First-principles data

r2SCAN+D3(BJ) gives monoclinic SbS2 in C2/m a lowest Γ-point phonon frequency excluding acoustic modes (imaginary reported as negative) of 21.80 cm^-1. r2SCAN gives monoclinic Zn3PI3 in Pm (-3.6% uniaxial strain along [100]) a lowest Γ-point phonon frequency excluding acoustic modes (imaginary reported as negative) of 37.00 cm^-1, an average ε_∞ of 5.449 and a long-wavelength refractive index n_∞ averaged over polarisation directions of 2.334. r2SCAN gives KRb3Sr4Bi4 in I4mm (+1.2% biaxial strain in the (001) plane) a lowest Γ-point phonon frequency excluding acoustic modes (imaginary reported as negative) of 21.49 cm^-1. EAM (force field) gives tetragonal Au4Al3 in I4/mmm (+1.8% shear strain between [110] and [001]) (remark: doubtful: it relaxed to a cell whose proportions differ from the given one's by over 8%) a lowest Γ-point phonon frequency excluding acoustic modes (imaginary reported as negative) of 40.50 cm^-1. PBEsol gives tetragonal Zr3AgZn2 in P4/mmm (-1.6% biaxial strain in the (001) plane) a lowest Γ-point phonon frequency excluding acoustic modes (imaginary reported as negative) of 74.28 cm^-1. PBEsol gives tetragonal BaPbF4 in P4/mmm a lowest Γ-point phonon frequency excluding acoustic modes (imaginary reported as negative) of 54.98 cm^-1, an average ε_∞ of 2.878, a long-wavelength refractive index n_∞ averaged over polarisation directions of 1.696 and a linear birefringence (e-ray index minus o-ray index) of -0.022. PBEsol predicts that BeZn3Te4 in R3m (+2.25% shear strain between [1-100] and [0001]) has a lowest Γ-point phonon frequency excluding acoustic modes (imaginary reported as negative) of 35.15 cm^-1, an average ε_∞ of 8.615 and a long-wavelength refractive index n_∞ averaged over polarisation directions of 2.935. r2SCAN+D3(BJ) gives monoclinic BiSAt in P21/m (+4.5% uniaxial strain along [100]) a lowest Γ-point phonon frequency excluding acoustic modes (imaginary reported as negative) of 36.67 cm^-1. r2SCAN predicts that orthorhombic Cs2AuAs in Cmcm (at 4 GPa) has a lowest Γ-point phonon frequency excluding acoustic modes (imaginary reported as negative) of 44.68 cm^-1. MACE-MPA-0 (machine-learned potential) predicts that tetragonal Pt2AuCu in P4/mmm has a lowest Γ-point phonon frequency excluding acoustic modes (imaginary reported as negative) of 69.02 cm^-1. vdW-DF-cx gives tetragonal CdHgZn2Se4 in P-42m (on the lattice of CdHgZn2S4) a lowest Γ-point phonon frequency excluding acoustic modes (imaginary reported as negative) of -46.29 cm^-1. SevenNet-l3i5 (machine-learned potential) gives hexagonal GaSi5 in P-6m2 a lowest Γ-point phonon frequency excluding acoustic modes (imaginary reported as negative) of -48.85 cm^-1. r2SCAN+D3(BJ) predicts that monoclinic ordered MgBr0.5I1.5 in Pm (+3% uniaxial strain along [010]) has a lowest Γ-point phonon frequency excluding acoustic modes (imaginary reported as negative) of 64.03 cm^-1. LDA gives cubic Cd2Ge in Fm-3m a lowest Γ-point phonon frequency excluding acoustic modes (imaginary reported as negative) of 99.57 cm^-1. PBEsol gives monoclinic Ag2CuZn in C2/m a lowest Γ-point phonon frequency excluding acoustic modes (imaginary reported as negative) of 92.06 cm^-1. WC predicts that orthorhombic CsAg2F3 in Immm has a lowest Γ-point phonon frequency excluding acoustic modes (imaginary reported as negative) of 39.74 cm^-1. EAM (force field) gives tetragonal Fe4Ag5 in I4/mmm (on the lattice of Fe4Pt5) a lowest Γ-point phonon frequency excluding acoustic modes (imaginary reported as negative) of 81.99 cm^-1. r2SCAN gives rhombohedral BaSrNiGa in R3m (at 2 GPa) a lowest Γ-point phonon frequency excluding acoustic modes (imaginary reported as negative) of 47.47 cm^-1. r2SCAN predicts that tetragonal CuAuSn in I4/mmm (+1.5% uniaxial strain along [110]) has a lowest Γ-point phonon frequency excluding acoustic modes (imaginary reported as negative) of 23.47 cm^-1. PBEsol predicts that GaAl2PN2 in P3m1 has a lowest Γ-point phonon frequency excluding acoustic modes (imaginary reported as negative) of 107.4 cm^-1. PBEsol gives rhombohedral Re2GaC in R3m a lowest Γ-point phonon frequency excluding acoustic modes (imaginary reported as negative) of -40.19 cm^-1. MACE-MPA-0 (machine-learned potential) predicts that FeGa2Te4 in P-42m (remark: not the ground state) has a lowest Γ-point phonon frequency excluding acoustic modes (imaginary reported as negative) of 58.57 cm^-1. PET-OMAD-S+D3(BJ) (machine-learned potential) gives orthorhombic Cd3STe2 in Imm2 (-3% biaxial strain in the (001) plane) a lowest Γ-point phonon frequency excluding acoustic modes (imaginary reported as negative) of 26.28 cm^-1. PET-OMAD-S (machine-learned potential) predicts that tetragonal LiCuGa2Se4 in I-42m (+1% uniaxial strain along [100], other dimensions held) has a lowest Γ-point phonon frequency excluding acoustic modes (imaginary reported as negative) of 70.82 cm^-1.